cubic Ir2 La2 O7 (space group Fd$\bar{3}$m, #227), double counting: following, bands: r2scan, kelvin: 600 | r²SCAN+DMFT at 600 K | relative change in resistivity for a tenfold reduction in the assumed scattering rate 50 %